monoclinic Pt5PdSe12 (C2/m, no. 12) by r2SCAN+rVV10 → bulk modulus 46 GPa
monoclinic AuCdKS2 (P2/c, no. 13) by r2SCAN+rVV10 → mean Bader charge (K) 0.83 e, mean Bader charge (Cd) 0.92 e, mean Bader charge (Au) -0.05 e, mean Bader charge (S) -0.85 e
orthorhombic BiMn4Sb3 (Pmm2, no. 25) by r2SCAN + spin-orbit coupling → magnetic anisotropy constant 1.49 MJ/m³, magnetic anisotropy energy 0.42 meV per magnetic atom, magnetic anisotropy field 3.8 T, magnetic hardness parameter 1.38, bound on the energy product 196 kJ/m³, spin magnetisation 0.99 T
orthorhombic Ga4AgS7 (Pmn2_1, no. 31) by hybrid DFT (HSE06) → calculated least direct gap 0.51 eV
tetragonal ZnAu3Mg2 (P4/mmm, no. 123) by DFT (r2SCAN) → absorption of a small sphere in water (400 to 700 nm) 8.0 μm²/μm³, absorption of a small sphere in water (700 to 1350 nm) 2.5 μm²/μm³
tetragonal Co2LaB2 (I4/mmm, no. 139) by DFT (r2SCAN) → interband ε2 (3 eV) 10, interband ε2 (5 eV) 6.6
monoclinic Ba6Ge2ON (P2_1/c, no. 14) by r2SCAN+rVV10 → electrons per atom (filled shells, O 2p) 5.3, band centre from the Fermi level (filled shells, O 2p) -2.79 eV, electrons per atom (filled shells, N 2p) 4.8, band centre from the Fermi level (filled shells, N 2p) -0.81 eV
orthorhombic Ni3CoP2 (Ibam, no. 72) by DFT (r2SCAN) → mean interband ε2 from 800 to 2500 nm 30
Sc4Te3Se (Cmmm) by DFT (r2SCAN) → mean Bader basin volume (Sc) 12.4 Å³, mean Bader basin volume (Te) 37.9 Å³, mean Bader basin volume (Se) 30.6 Å³
tetragonal AlRu3Hf2 (P4/mmm, no. 123) by DFT (r2SCAN) → reflectance (450 nm) 49 %, reflectance (550 nm) 47 %, reflectance (633 nm) 45 %, reflectance (650 nm) 45 %
GaNbS2 (P-6m2) by DFT (r2SCAN) → wavelength (dip in reflectance) 640 nm, reflectance (dip in reflectance) 30 %
Li2MgIrO4 (P2/m) by DFT (r2SCAN) → magnetisation 0.16 T, spin polarisation at Fermi level -95 %
orthorhombic Bi2Zr3Hf (Cmmm, no. 65) by DFT (r2SCAN) → interband ε2 (0.5 eV) 62, interband ε2 (0.75 eV) 44, interband ε2 (1 eV) 39, interband ε2 (1.25 eV) 30, interband ε2 (1.5 eV) 29, interband ε2 (2 eV) 20
hexagonal Al5Mg3 (P6_3/mmc, no. 194) by DFT (r2SCAN) → mean Bader basin volume (Mg) 7.8 Å³, mean Bader basin volume (Al) 26.7 Å³
TiNbMnRh (P4mm) by DFT (r2SCAN) → net magnetic moment 0.00 μB per atom
monoclinic Cr2MnTl2Te6 (C2/m, no. 12) by r2SCAN+rVV10 → mean Bader basin volume (Tl) 30.6 Å³, mean Bader basin volume (Mn) 12.8 Å³, mean Bader basin volume (Cr) 12.4 Å³, mean Bader basin volume (Te) 37.0 Å³
tetragonal CuNiAs (P4/nmm, no. 129) by DFT (r2SCAN) → colour CIELAB (L*) 75, colour CIELAB (a*) 2, colour CIELAB (b*) 6, colour CIELAB (C*) 7
orthorhombic TlRu2Th2 (Cmmm, no. 65) by DFT (r2SCAN) → colour CIELAB (L*) 77, colour CIELAB (a*) -1, colour CIELAB (b*) -2, colour CIELAB (C*) 2
monoclinic MnF4 (P2_1/c, no. 14) by hybrid DFT (HSE06) → sizes of the largest moments within atomic spheres (Mn) 2.40 μB
CsRb2KBr4 (P2/m) by r2SCAN+rVV10 shifted to the HSE06 gap → onset of direct absorption at 1 per μm 5.50 eV, calculated onset above band gap 0.03 eV, onset of direct absorption at 10 per μm 6.33 eV, direct absorption at 589 nm 0.00 per μm, efficiency of an ideal solar cell 0.5 μm thick by direct absorption 0.0 %
orthorhombic UTlSbO6 (Imma, no. 74), Mössbauer hyperfine parameters of 121Sb by DFT (r2SCAN) → isomer shift against InSb (Sb) 8.37 mm/s, quadrupole coupling (Sb) 0.95 mm/s, field gradient Vzz (Sb) -2.16 ×10²¹ V/m², field gradient's asymmetry (Sb) 0.82
orthorhombic Au3LaSr2 (Cmmm, no. 65) by DFT (r2SCAN) → states at the Fermi level per eV per atom of its element (Sr 4d) 0.67, states at the Fermi level per eV per atom of its element (La 5d) 1.07, states at the Fermi level per eV per atom of its element (La 4f) 0.14, states at the Fermi level per eV per atom of its element (Au 5d) 0.070
Cs2LiAgCl4 (P4mm) by r2SCAN+rVV10 → electrons per atom (filled shells, Cs 5p) 6.0, band centre from the valence band top (filled shells, Cs 5p) -7.37 eV, electrons per atom (filled shells, Ag 4d) 9.9, band centre from the valence band top (filled shells, Ag 4d) -2.17 eV, electrons per atom (filled shells, Cl 3p) 5.7, band centre from the valence band top (filled shells, Cl 3p) -2.44 eV
cubic pyrochlore Ti2Bi2O7 by DFT (r2SCAN) → bulk over shear modulus 2.34, longitudinal sound speed 6.29 km/s, transverse sound speed 3.28 km/s, mean sound speed 3.67 km/s, Debye temperature 471 K, minimum lattice thermal conductivity 1.3 W/(m K)